Simulation summary

reaction Ni(iPr-amd)* → Ni(CH3CH(CH3)NC(CH3)NC(CH3)CH3)* + H* on Al-terminated NiAl(100), iPr-amd: N,N'-diisopropylacetamidinate | r2SCAN+rVV10//rev-vdW-DF2 (remark: the same calculation in rev-vdW-DF2 missed its lab check; the barrier may be too low, as DFT didn't follow the whole path) | activation barrier from the adsorbed reactant: 0.60 eV